| Formula | Method | Remark | Result |
|---|---|---|---|
| carbon-depositing step CCO* → CO* + C* on the (0001) face of ruthenium | harmonic transition-state theory on optB88-vdW//rev-vdW-DF2 | the same calculation in rev-vdW-DF2 missed its lab check on barriers | log10 of the rate constant of the forward reaction in s⁻¹ at 200 °C 8.4; log10 of the rate constant of the forward reaction in s⁻¹ at 300 °C 9.2; log10 of the rate constant of the forward reaction in s⁻¹ at 400 °C 9.7; log10 of the reverse rate constant in s⁻¹ at 300 °C, per site at unit coverages 3.4 |
| loss of one O atom from adsorbed CH2CO to the Mo(110) surface, leaving CH2C* and O* | harmonic transition-state theory on optB88-vdW//rev-vdW-DF2 | the same calculation in rev-vdW-DF2 missed its lab check on barriers | log10 of the rate constant of the forward reaction in s⁻¹ at 200 °C 8.8; log10 of the rate constant of the forward reaction in s⁻¹ at 300 °C 9.6; log10 of the rate constant of the forward reaction in s⁻¹ at 400 °C 10.1; log10 of the reverse rate constant in s⁻¹ at 300 °C, per site at unit coverages -4.8; log10 of the reactive sticking coefficient at 300 °C 0.0 |